DFT results

Calculations on Hf3Ti3Mo2WCu3 (Imm2) with PET-MAD-S 1.6 (machine-learned potential) yield a formation energy of -0.06 eV per atom.
Calculations on Ag2 As2 La1 (No. 164) with r²SCAN yield a formation energy of -0.67 eV per atom.
With PET-MAD-S 1.6+D3(BJ) (machine-learned potential), we obtain for Al1 As2 Ga1 (No. 11) a formation energy of -0.30 eV per atom.
With r²SCAN, we obtain for As1 Ga1 In5 P3 Sb2 (No. 1) a formation energy of -0.29 eV per atom.
With HSE, we obtain for Br1 I5 K1 Na2 Y1 (No. 1) a formation energy of -1.67 eV per atom.
Calculations on Sn2 Ti1 V5 (No. 115) with MS-B86bl (remark: doubtful: it includes the strain energy of another functional's geometry) yield a formation energy of -0.15 eV per atom.
With AM05, we obtain for Ga1 Pt2 Sc1 (No. 119) a formation energy of -0.95 eV per atom.
Calculations on S1 Ta6 Te3 (No. 38) with rVV10 yield a formation energy of -0.28 eV per atom.
Calculations on Ba1 Co1 Ni1 P2 (No. 119) with LAK (remark: doubtful: it includes the strain energy of another functional's geometry) yield a formation energy of -0.73 eV per atom.
With SevenNet-l3i5 (machine-learned potential), we obtain for F3 S1 Se2 Y3 (No. 155) a formation energy of -2.88 eV per atom.
Calculations on Al1 Ba1 Sc1 (No. 129) with r²SCAN yield a formation energy of -0.22 eV per atom.
Calculations on Cl6 Hg1 Nb2 (No. 12) with r2SCAN+D3(BJ) yield a formation energy of -1.31 eV per atom.
Calculations on Ag1 La1 Sb1 (No. 194) with MACE-MPA-0 (machine-learned potential) yield a formation energy of -0.75 eV per atom.
Calculations on Bi1 Br1 Ca4 Te2 (No. 139) with SCAN+rVV10 yield a formation energy of -1.69 eV per atom.
Calculations on Ga2AlP2N (Imm2) with PBEsol+D3(BJ) (remark: doubtful: it includes the strain energy of another functional's geometry) yield a formation energy of -0.50 eV per atom.
With GGA-PBEsol, we obtain for MnFe2Co (I4/mmm) (remark: doubtful) a formation energy of -0.02 eV per atom.
Calculations on As1 Ba2 Bi1 Cd1 (No. 36) with r²SCAN yield a formation energy of -1.06 eV per atom.
With r²SCAN, we obtain for BaCaSnO4 (Cmcm) a formation energy of -2.55 eV per atom.
Calculations on Cd4 S3 Se1 (No. 8) with LDA (remark: doubtful: it includes the strain energy of another functional's geometry) yield a formation energy of -0.62 eV per atom.
With PET-OMat-S (machine-learned potential), we obtain for Cu1 Pd2 Ti1 (No. 139) a formation energy of -0.52 eV per atom.
Calculations on Mg2Pt4Ag2B (I4/mmm) with HSE (remark: doubtful: it includes the strain energy of another functional's geometry) yield a formation energy of -0.59 eV per atom.
Calculations on Au2 Ta1 (No. 191) with PET-OMAD-S (machine-learned potential) yield a formation energy of -0.12 eV per atom.
With r²SCAN, we obtain for Ga3AlNSb3 (Pm) a formation energy of -0.10 eV per atom.
With r2SCAN-L, we obtain for Cu1 Ga2 Pd3 (No. 123) a formation energy of -0.44 eV per atom.